PET-OMat-S (machine-learned potential) gives Cu1 Pt1 in C2 (-1.2% isotropic strain within the (100) plane) an energy relative to the unstrained cell of 4.183 meV/atom and a mean in-plane stress, positive in tension of -4.142 GPa. PET-OMAD-S (machine-learned potential) gives beta-Be3N2 (-1.5% isotropic strain within the (0001) plane) an energy relative to the unstrained cell of 5.679 meV/atom and a mean in-plane stress, positive in tension of -9.194 GPa. CHGNet 0.3.0 (machine-learned potential) predicts that Co8 Fe2 Nb1 W1 in P-4m2 (+2.25% isotropic strain within the (100) plane) has an energy relative to the unstrained cell of 12.09 meV/atom and a mean in-plane stress, positive in tension of 6.978 GPa. r²SCAN gives PbTi2SnO6 in Amm2 (-1.5% uniaxial strain along [100]) an energy relative to the unstrained cell of 1.098 meV/atom and a uniaxial stress, positive in tension of -1.840 GPa. SevenNet-l3i5 (machine-learned potential) gives Mo2Cr2C3 in C2/m (+1.5% uniaxial strain along [010]) an energy relative to the unstrained cell of 1.241 meV/atom and a uniaxial stress, positive in tension of 2.399 GPa. GGA-PBEsol gives Hg3 Se4 Sn1 in I-42m (uniaxially strained by +2% along [100], zero transverse strain) an energy relative to the unstrained cell of 1.909 meV/atom and a uniaxial stress, positive in tension of 1.029 GPa. GGA-PBEsol gives Ge1 O10 Sc4 Si1 in I-4m2 (sheared by +3% between the [110] and [001] axes) an energy relative to the unstrained cell of 2.987 meV/atom and a shear stress of 2.505 GPa. MEAM (force field) gives Cr1 Mn3 Ni2 in Amm2 (+1.6% isotropic strain within the (001) plane) an energy relative to the unstrained cell of 3.954 meV/atom and a mean in-plane stress, positive in tension of 3.244 GPa. MACE-MPA-0 (machine-learned potential) predicts that Al7 Co2 Cu2 Ni3 in Amm2 (-3% equibiaxial strain in (010), other strain components zero) has an energy relative to the unstrained cell of 30.71 meV/atom and a mean in-plane stress, positive in tension of -14.78 GPa. MACE-MPA-0 (machine-learned potential) predicts that kagome FeGe (uniaxially strained by +3% along [0001], zero transverse strain) has an energy relative to the unstrained cell of 9.218 meV/atom and a uniaxial stress, positive in tension of 6.553 GPa. CHGNet 0.3.0 (machine-learned potential) predicts that Ba3FeTa2O9 in P-3m1 (+3% biaxial strain in the (0001) plane) has an energy relative to the unstrained cell of 15.47 meV/atom and a mean in-plane stress, positive in tension of 5.681 GPa. PET-OMat-S (machine-learned potential) gives CoAl2SO8 in Cmmm (+0.8% biaxial strain in the (001) plane) an energy relative to the unstrained cell of 1.192 meV/atom and a mean in-plane stress, positive in tension of 2.754 GPa. r²SCAN predicts that Al7 In1 N2 P6 in Pmm2 (uniaxially strained by -2.4% along [010]) has an energy relative to the unstrained cell of 5.380 meV/atom and a uniaxial stress, positive in tension of -3.986 GPa. CHGNet 0.3.0 (machine-learned potential) gives SrNiCoSn2 in P4/nmm (-1% biaxial strain in the (001) plane) an energy relative to the unstrained cell of 1.101 meV/atom and a mean in-plane stress, positive in tension of -0.807 GPa. PET-OMAD-S (machine-learned potential) predicts that Cd4ZnSTeSe3 in C2 (+1.6% uniaxial strain along [010]) has an energy relative to the unstrained cell of 0.575 meV/atom and a uniaxial stress, positive in tension of 0.439 GPa. MACE-MPA-0 (machine-learned potential) predicts that Cu1 Gd1 Si1 in P6_3/mmc (-4.5% isotropic strain within the (10-10) plane) has an energy relative to the unstrained cell of 39.90 meV/atom and a mean in-plane stress, positive in tension of -7.885 GPa.